Computed values

Compound	Symmetry	Functional	Volume per atom [Å³ per atom]
Cu3 K1 O4	P4/mmm	r2SCAN+U	14.4